Calculated properties

Formula	Space group	Case	Method	Remark	Result
ordered Hf0.5Zr0.5O2	Pc	Ti_Hf-F_O complex, polar orthorhombic phase, Hf and Zr in alternate (001) planes, charge -1, spin 1, on the O site with 2 Hf and 1 Zr at a mean 2.11 Å, about C1 symmetry, nucleus: Zr with 7 O at 2.05 to 2.26 Å, 3.89 Å from the atom with the most spin	DD-PBE0 on HSE06 geometries	hardly checked against measurements for such a metal; the isotropic part lacks core polarization	Zr-91 spin-dipolar hyperfine constant A_dip (A∥ = A_iso + 2A_dip) -0.25 MHz
uncovered TiN(100) substrate	-	one impact of a neutral 25 eV Ar atom, incidence angle 0° from the normal, aimed 0.1 Å from the highest Ti, line passing an Ti (depth 0.2 Å) at 0.10 Å and an N (depth 2.2 Å) at 0.10 Å, 0 K, depths below the host's topmost atom, negative if above	r2SCAN molecular dynamics	one trajectory, not a mean	instantaneous projectile kinetic energy (t = 1.2 fs) 25.03 eV; instantaneous projectile kinetic energy (t = 7.1 fs) 25.01 eV; instantaneous projectile kinetic energy (t = 13 fs) 24.97 eV; instantaneous projectile kinetic energy (t = 18.9 fs) 24.24 eV; instantaneous projectile kinetic energy (t = 25.2 fs) 15.99 eV; instantaneous projectile kinetic energy (t = 29.9 fs) 2.54 eV
a single Ta adatom on Ni(111) under 1.5% of biaxial tension	-	-	RPBE	-	closest Ni separation at the energetically most favourable adsorption site 2.26 Å; vertical adatom height in the most favourable adsorption site, referenced to the clean surface's outermost atom 1.61 Å; q_Bader at the most stable adsorption site 0.82 e; size of the adatom's Hirshfeld spin moment at its lowest-energy binding site 0.20 μ_B; energy in the hcp hollow less that in the fcc hollow -0.116 eV
amorphous In-Ga mixed oxide with a molar In-to-Ga ratio of 1:2	-	O atom (bonded to 3 Ga; 3.05 Å from the defect) at an O vacancy with one H 4.3 Å away (charge +1; as H on metal; the missing O was bonded to 1 In and 2 Ga; the metals nearest to the vacant site are Ga at 1.9 Å, In at 2.0 Å, Ga at 2.3 Å, In at 2.9 Å and Ga at 3.5 Å)	r2SCAN	such values missed their lab check; a learned potential made the glass	¹⁷O QCC (C_Q) 6.46 MHz; asymmetry ηQ of the quadrupole coupling tensor 0.23
RuSi	Pm-3m	In on Si's site, rich limits set by the pure elements or spontaneous vacancies, ignoring other compounds	PBEsol on r2SCAN geometries	not checked against measurements	In impurity formation energy in the Ru-rich limit, referenced to bulk In 1.26 eV; In impurity formation energy in the Si-rich limit, referenced to bulk In 2.18 eV
β-trisilicon tetranitride	P63/m	Pb_Si center, charge -1, spin 1/2, about Cs symmetry, nucleus: Si with 4 N at 1.66 to 1.76 Å, 3.22 Å from the atom with the most spin, mean of 2 alike	DD-PBE0 on HSE06 geometries	this charge is never the stable one	Voronoi atomic spin population ρ 0.006 electrons
F dopant at the O site of amorphous Ga-Zn-O with cation ratio Ga:Zn = 1:5	-	O site with d(O–Ga) = 1.80 Å and d(O–Zn) = 1.89, 1.98 Å in the defect-free cell	DD-PBE0	a learned potential made the glass; not checked against measurements; one site in one model	Fermi level, counted upwards from the conduction band minimum, at which the ion takes two electrons and parts into a neutral O vacancy and a distant ion (charge +1) -0.07 eV
HfO2 (polar orthorhombic Pca2₁) doped with Ca on 6.25% of the cation sublattice and charge-balanced by vacancies on 3.12% of O sites	-	εxx = εyy = +2% referred to the polar phase's (111) plane, this phase's own lowest-energy orientation, one SQS realization, Hf30Ca2O62	LDA	not checked against measurements	short lattice constant of the pseudocubic cell 5.023 Å; pseudocubic lattice parameter bpc, with apc ≤ bpc ≤ cpc 5.070 Å; largest of the three pseudocubic cell lengths 5.219 Å
hydroxylated monoclinic HfO2(-111), with 2.3 terminal OH and 2.3 bridging OH per nm²	-	C atom (in C10H24N3W; bonded to 3 H and C; 4.8 Å above the adsorbate-free surface's top heavy atom; one of 3 alike) of the adsorbed product of the step O-H* + W(NtBu)2(NMe2)2 → O-W(NtBu)2(NMe2)* + HNMe2, coverage 0.76 per nm²	PBEsol ΔSCF on r2SCAN+rVV10 geometries	not checked against measurements; the product may have lower forms	core-level C 1s binding-energy shift (relative to C bonded to 3 H and C in gaseous W(NtBu)2(NMe2)2) 0.11 eV
Ti3AlC(001)/amorphous HfO2/Ti3AlC(001)	-	Al atom (bonded to 1 O at 1.82 Å and 8 Ti at 2.70 to 3.16 Å; bonded to the added O; in the electrode's outer plane) at interstitial O (1.8 Å into the amorphous HfO2 from the electrode's outer plane) in a stack	PBEsol ΔSCF on r2SCAN geometries	atoms' shifts narrowly missed their lab check; one small model of the interface; the stack's own moments are left out; the frozen core made Al's shifts 12% off in test molecules	Al 2p core-level shift relative to the mean binding energy inside the defect-free electrode 0.47 eV; initial-state term of the Al 2p XPS chemical shift, measured from the mean peak position within the electrode of the model without the defect 0.36 eV; Al 2p final-state shift vs. the mean peak position in the electrode interior in the absence of the defect 0.11 eV
low-cristobalite SiO2 (101) facet terminated by single silanols at 4.9/nm²	-	N atom (in C4H13N2O3Si; bonded to 2 C and Si) of the adsorbed product of the step O-SiH(NMe2)2* + O3 → O-Si(NMe2)2(OOOH)* (earlier: SiH(NMe2)3 binds at O-H and loses NMe2 as HNMe2), at a coverage of 0.61/nm²	PBEsol ΔSCF on r2SCAN+rVV10 geometries	not checked against measurements; the product may have lower forms	N 1s core-level shift relative to N bonded to 2 C and Si in gas-phase SiH(NMe2)3 0.51 eV
the reaction CH2CH2N(CH2)CH2* → CH2CHN(CH2)CH2* + H* on Al-terminated Ni2Al3(10-11)	-	-	rev-vdW-DF2	this method missed its lab check	forward activation barrier from the adsorbed reactant 0.99 eV
zinc-blende SiC (3C, F-43m) with 3.12% Tl substitution on the Si sublattice (1.5×10²¹ dopants/cm³)	-	periodically doped with neutral impurities, r2SCAN cell parameters from before doping, excluding SOC	TASK on r2SCAN geometries	not checked against measurements; its carriers are neither clearly free nor bound	magnetic moment per dopant atom 0.96 μ_B; magnetic moment of the thallium atom 0.07 μ_B; magnetic moment on the neighbours of Tl 0.28 μ_B
clean Mo(110)	-	band of the Mo-O stretch of O bonded to C and three Mo (the higher in wavenumber of 2 such; one mode per cell) at the reacting site before the step OMe* + H* → MeOH (earlier: MeOH dissociates at a bond to H), A_cell = 1.1 nm²	PBEsol	-	average interatomic distance in the bonds that stretch 2.115 Å
non-crystalline InGaZnO4	-	14 O atoms (those within 4 Å of the defect) at an O vacancy holding one H (charge -1; as H on metal; the missing O was bonded to 2 Ga and 1 Zn; nearest metals Ga at 1.5 Å, Ga at 1.5 Å, Zn at 2.0 Å, Zn at 3.8 Å and In at 3.8 Å)	r2SCAN	not checked against measurements; a learned potential made the glass; metals trap two of the electrons, and in HSE06 such forms are almost never as stable as charge +1; without the cell's charged background, about 0.2 eV higher per unit of positive charge	average initial-state O 1s core-level binding energy shift relative to the same atoms in the defect-free structure -0.15 eV
clean Al(111)	-	ordered monolayer of the alkyne C10H18 (R-C≡CH → RCC* + ½ H2, R = octyl)	rev-vdW-DF2	this kind of calculation missed its lab check	energetically most favorable coverage on a per-molecule basis (out of 3.63, 4.15 and 4.84) 3.63 molecules/nm²